First-principles data

At the PBE level, the point defect v_Cd (q = 0) (next to 4 Se) in Cd₂SeS [P4̄m2] (supercell of 24 atoms) shows a calculated electronic gap between occupied and empty levels of 0.000 eV.

According to PBE, MgHg₂ [I4/mmm] has an electronic density of states near the Fermi level (within about 0.2 eV) of 0.283 states/eV per atom and an average Fermi velocity of 10.23 10⁵ m/s.

According to PBE+D4, a (110) slab of rock-salt indium nitride (film 11.5 angstroms in thickness) (remark: doubtful: it includes the strain energy of another functional's geometry) has a γ_surf of 1.86 J/m^2.

According to PBEsol, Zn substituting for Li in LiCl [R-3m] (under +1% of biaxial strain in the (111) plane, 1 in 16) has a lattice parameter a of 3.614 Å, a c lattice constant of 8.884 Å, an average distance from the impurity site to the 6 nearest atoms of 2.669 Å and a lattice volume change on a per-atom basis of 1.388 %.

At the PBE+D3(BJ) level, a (010) slab of Al₆As₅P [Cm] (film 12.1 angstroms in thickness) shows an electron affinity χ of 4.16 eV.

According to PBEsol, a (100) slab of CoMoGe₂ [P2₁] (film 9.6 angstroms in thickness) has a γ_surf of 2.14 J/m^2.

According to PBEsol, the point defect v_Si (q = 0) (site 8 of 8) in Si₂GeN₄ [P1] (pure-element reservoirs, 28-atom supercell) has an E_form of 11.95 eV.

At the PBE+D3(BJ) level, W₃MoTe₇Se [Pm] shows a mean atomic volume of 24.0 A^3/atom.